DFT results

| crystal | symmetry | system | method | calculated band gap [eV] | expt. |
|---|---|---|---|---|---|
| YPdNiIn | #216 | (110)-oriented surface, 9.3 Å thick | HSEsol+SOC | 0.00 | - |
| NaCl-type ZnS | - | - | HSE06 | 0.71 | ZnS (phase not stated): band gap = 3.6 eV (300 K) |